{"formula": "CaCoSb2", "sg": "P4/nmm", "case": "gold on the cobalt site (Au_Co), 1 in 8", "xc": "PET-OMat-S (machine-learned potential)", "energy of substitution [eV]": 0.10}
{"formula": "cadmium indium oxide (CdIn2O4)", "sg": "I41/amd", "case": "chromium on the cadmium site (Cr_Cd), 1 in 4", "xc": "BEEF-vdW", "remark": "doubtful: it includes the strain energy of another functional's geometry", "energy of substitution [eV]": 0.32}
{"formula": "zincblende zinc monosulfide", "case": "bismuth on the sulfur site (Bi_S), 1 in 16", "xc": "SCAN", "remark": "doubtful: it includes the strain energy of another functional's geometry", "energy of substitution [eV]": 4.21}
{"formula": "SrHfZr2N4", "sg": "R3m", "case": "molybdenum on the zirconium site (Mo_Zr) (site 2 of 2), 1 in 8", "xc": "r2SCAN+SOC", "remark": "doubtful: it includes the strain energy of another functional's geometry", "energy of substitution [eV]": 3.16}
{"formula": "CaIrGa4", "sg": "Pmma", "case": "mercury on the gallium site (Hg_Ga) (next to 2 Ca, 8 Ga and 2 Ir), 1 in 16", "xc": "TM", "remark": "doubtful: it includes the strain energy of another functional's geometry", "energy of substitution [eV]": 0.65}
{"formula": "A15 Ti3Pt", "case": "iron on the titanium site (Fe_Ti), 1 in 24", "xc": "DFT-PBEsol", "energy of substitution [eV]": 0.07}
{"formula": "B3P2Sb", "sg": "P3m1", "case": "sulfur on the phosphorus site (S_P) (site 4 of 4), 1 in 16", "xc": "SevenNet-l3i5 (machine-learned potential)", "energy of substitution [eV]": 0.39}
{"formula": "LaRu4B4", "sg": "P42/n", "case": "cerium on the lanthanum site (Ce_La), 1 in 4", "xc": "DFT-PBEsol", "energy of substitution [eV]": -0.12}
{"formula": "La2Pd4Sn3Ge", "sg": "C222", "case": "zinc on the tin site (Zn_Sn) (4-fold site), 1 in 9", "xc": "DFT (r2SCAN)", "energy of substitution [eV]": 0.17}
{"formula": "lithium hexatitanate (Li2Ti6O13)", "sg": "C2/m", "case": "indium on the titanium site (In_Ti) (site 2 of 3), 1 in 12", "xc": "DFT-PBEsol", "remark": "doubtful: the cell isn't fully relaxed", "energy of substitution [eV]": 7.16}
{"formula": "orthorhombic magnesium germanium nitride", "sg": "Pna21", "case": "iridium on the germanium site (Ir_Ge), 1 in 8", "xc": "MACE-MPA-0 (machine-learned potential)", "energy of substitution [eV]": 4.37}
{"formula": "Ga4Al2AsSb5", "sg": "P3m1", "case": "Sn substituting for Sb (site 3 of 5), 1 in 20", "xc": "DFT (r2SCAN)", "energy of substitution [eV]": 1.15}
{"formula": "hexagonal titanium diboride", "case": "indium on the titanium site (In_Ti), 1 in 8", "xc": "LAK", "remark": "doubtful: it includes the strain energy of another functional's geometry", "energy of substitution [eV]": 6.71}
{"formula": "MgCd3S3Te", "sg": "Cm", "case": "bismuth on the tellurium site (Bi_Te) (next to 3 Cd and 1 Mg), 1 in 4", "xc": "MACE-MPA-0 (machine-learned potential)", "energy of substitution [eV]": 1.56}
{"formula": "Rb2IrO2F4", "sg": "C2/m", "case": "selenium on the oxygen site (Se_O), 1 in 8", "xc": "DFT (r2SCAN)", "energy of substitution [eV]": 2.35}
{"formula": "Heusler TiCu2Al", "case": "chromium on the copper site (Cr_Cu), 1 in 16", "xc": "SOGGA", "energy of substitution [eV]": 0.66}